NiPdTe (Pnma); DFT (r2SCAN); field gradient Vzz (Ni): -2.43 ×10²¹ V/m²; field gradient's asymmetry (Ni): 0.56; quadrupole coupling size (Ni): 9.53 MHz; highest NQR line (Ni): 5.00 MHz; field gradient Vzz (Pd): -2.10 ×10²¹ V/m²; field gradient's asymmetry (Pd): 0.44